Calculated properties

DFT-r2SCAN predicts that an O atom (bonded to 1 In and 2 Ga; 2.61 Å from the defect) at an O vacancy holding one H (charge -1; as H on metal; the missing O was bonded to 3 Ga; nearest metals Ga at 1.6 Å, Ga at 1.7 Å, Ga at 2.1 Å, Ga at 3.4 Å and Ga at 3.5 Å) in amorphous multicomponent oxide with In, Ga and Zn cations in a mole ratio of 1:4:1 (remark: such values missed their lab check; a learned potential made the glass; metals trap two of the electrons, and in HSE06 such forms are almost never as stable as charge +1) has a C_Q (e²qQ/h) of ¹⁷O of 5.10 MHz and an electric field gradient asymmetry parameter of 0.20.
r2SCAN+rVV10 predicts that a 6-atom Co cluster on the bare AlN(10-10) surface (most stable structure located, not reacted with the substrate) (remark: this method missed its lab check; a larger cell may hold a lower, longer shape; the flat form isn't level) has an energy per atom to break the cluster up completely into isolated adatoms on the surface of 0.86 eV, an Eb/n relative to isolated gas-phase atoms (positive = bound) of 3.59 eV, a reaction energy for dissociation into adsorbed fragments of 4 and 2 atoms of 1.37 eV and a reaction energy for dissociation into adsorbed fragments of 3 and 3 atoms of 1.40 eV.
DFT-r2SCAN gives H at the Σ5 (310)[001] symmetric tilt grain boundary in fcc Al (one solute atom per 1.01 nm²) (remark: only its sign was checked against measurements) a Rice-Wang ΔW_sep per solute, most favorable free-surface site on either side of the fracture (< 0 embrittling) of -0.56 eV and a ΔW_sep (solute at its lowest-energy fracture-surface site) of -0.09 J/m2.
ωB97M-V//ωB97X-D3(BJ) gives the gas-phase dissociation Cr(CO)4(PF3)⁻ → Cr(CO)3(PF3)⁻ + CO (remark: not checked against measurements) an energy change on dissociation at 0 K of 1.93 eV.
optB86b-vdW on r2SCAN geometries predicts that iron diffusion by exchange with a vacancy in hexagonal Ti₃SiC₂ (No. 194) (substitutional on the Si site, paired with V_Si) (remark: not checked against measurements; a lower path may be missing; activation energies built on it missed their lab check) has an activation energy for migration within the (001) plane of 0.84 eV and a highest saddle-point energy for solute jumps, relative to the most stable solute–vacancy pair of 0.52 eV.
optB88-vdW//rev-vdW-DF2 predicts that the reaction Rh(MeCp)(chd)* → Rh(chd)* + (MeCp)* on Rh(111) precovered with 7.6 O per nm² (1.57 nm² cell, chd: 1,3-cyclohexadiene) (remark: the same calculation in rev-vdW-DF2 missed its lab check on clean surfaces' barriers; the layer has a lower arrangement that the search missed; the search may have missed a lower arrangement of the layer; the clean surface's value is doubtful; it binds differently on the clean surface) has a transition-state energy relative to that on the clean surface, both referenced to the gas phase of 0.57 eV.
LAK on r2SCAN geometries gives amorphous In-Ga-Zn oxide (In:Ga:Zn = 1:3:2) (defect-free) (remark: such values missed their lab check; a learned potential made the glass) an ensemble average of the mean ¹⁷O C_Q magnitude over 8 quenched structures of 3.92 MHz, an average magnitude of the ¹⁷O quadrupole coupling constant C_Q, lowest of 8 melt-quenched structures of 3.66 MHz, a mean absolute ¹⁷O quadrupolar coupling constant C_Q (maximum of 8 quenched samples) of 4.13 MHz, a 1σ inter-sample scatter of the mean ¹⁷O NQCC magnitude, C_Q, over 8 quenched models of 0.14 MHz, an average absolute ⁶⁷Zn quadrupole coupling constant C_Q over 8 quenched models of 22.1 MHz and a lowest average absolute ⁶⁷Zn quadrupole coupling constant C_Q of 8 quenched models of 20.3 MHz.
RPBE//rev-vdW-DF2 gives the reaction Ir(Me-amd)(CO)2* → Ir(Me-amd)(CO)* + CO* on Ir(111) precovered with 23.0 B per nm² (1.61 nm² cell, Me-amd: N,N'-dimethylacetamidinate) (remark: the layer has a lower arrangement that the search missed; the surface itself rearranges; the search may have missed a lower arrangement of the layer; the path may rise further; only an estimate, as no saddle converged) a TS energy vs. gas-phase reactant of -1.25 eV.
LC-ωPBE-D3(BJ)/SMD//B3LYP-D4 predicts that H₃PO₄-mediated Si–N bond cleavage in the Si(NH₂)₃-NH₂ cluster model of SiN_x in water (4 extra explicit H2O, [etchant] = 1 M, associative pathway) (remark: this method missed its lab check; ωB97M-V's Si-N barriers are far below those from measured etch rates) has a maximum Gibbs energy rise from the reactants or any minimum to a later transition state at 25 °C of 56.7 kJ mol⁻¹ and a log10 of the pseudo-first-order Eyring rate constant per bond in s⁻¹ at 25 °C and 1 mol/L etchant of 2.9.
PBEsol + Kubo-Greenwood gives amorphous solid Mo₄₅N₃₀O₂₅ (liquid-quenched, without atomic vibrations) (remark: the same calculation in r2SCAN missed its lab check on glasses; the true value may be far higher, owing to localization; a learned potential made the glass) a residual electrical resistivity of 322 uOhm cm.
DFT-r2SCAN gives the gallium–iron complex (Ga_{Si}–Feᵢ) in diamond cubic Si (No. 227) (most stable configuration of each charge state) a defect relaxation volume in charge state +1 at EF = E_VBM of 7.3 Å^3, a relaxation volume for q = +1, EF at the CBM of 4.5 Å^3, a minimum dE_f/dε over defect orientations for biaxial tensile strain in the (001) plane, q = +1, EF at the VBM of -57 meV/%, a (dE_f/dε_∥)_max over orientations, (001) biaxial strain, tension positive, q = +1, EF = E_VBM of -54 meV/%, a dE_f/dε for uniaxial stress ∥ [110] (ε > 0 in tension, q = +1, EF = E_VBM, min. over orientations) of -38 meV/% and a formation energy change per unit tensile strain under [110] uniaxial stress, highest value over orientations, q = +1, EF at the valence band maximum of -12 meV/%.
r2SCAN-D4/SMD//B3LYP-D4 gives the aqueous cleavage of the Si-O bond of Si(CH3)(OH)2-OSiH3 (a cluster model of a low-k organosilicate) by H2O2 (keeping its O-O bond) (3 further explicit waters, etchant at 1 mol/L, associative path) (remark: this method missed its lab check; the change with temperature is unreliable) a log10 of the pseudo-first-order Eyring rate constant per bond in s⁻¹ at 80 °C and 1 mol/L etchant of -1.4.